{"formula": "Cu5Te6", "sg": "C2/m", "xc": "DFT (r2SCAN)", "resistivity times mean free path along worst axis [×10⁻¹⁶ Ω m²]": 16.4}
{"formula": "Al3PdIr2", "sg": "P4/mmm, tetragonal", "xc": "DFT (r2SCAN)", "absorption of a small sphere in water (400 to 700 nm) [μm²/μm³]": 20, "absorption of a small sphere in water (700 to 1350 nm) [μm²/μm³]": 6.6}